Computed values

formula  space group  functional  average interband contribution to Im(ε) in the 800–2500 nm range
Ta2MoS6  C2/m  r2SCAN+rVV10  6.6